DFT results

SnGeTe2 (R3m), temperature: 900, bands: hse06, carriers: electrons, doping: 19
functional: AMSET without the carriers' screening of phonons (r²SCAN's bands fitted to HSE06's, with spin-orbit coupling)
ratio of POP to total scattering rate for electrons in the pristine crystal at T = 900 K: 73 %
polar optical phonon scattering rate of electrons in the pure crystal at 900 K: 52.6 per ps
AMSET n-type conductivity at 900 K for n = 10¹⁹ cm⁻³: 210 S/cm
S (AMSET, ne = 10¹⁹ cm⁻³, T = 900 K): -320 μV/K